We ran HSE06 (relaxed in HSE06) on an interstitial N2 molecule in amorphous InGaZnO4 (cooled at 3 K/ps) (at a site beside a void where it rests at charge 0 as an N2 molecule, with N bonded to no metal, and N bonded to no metal, Fermi level at the conduction band minimum, against N2 gas) (remark: a learned potential made the glass; not checked against measurements; without dispersion; one site in one model) and found that its defect formation energy, q = 0 is 1.66 eV.

When Mo(C2H4)F5 adsorbed on Mo(110) is calculated with RPBE//rev-vdW-DF2 (remark: the same calculation in rev-vdW-DF2 missed its lab check; some starts fell apart, so it may be short-lived), the E_form using solid Mo and CH4, HF and H2 gases as references is -0.29 eV.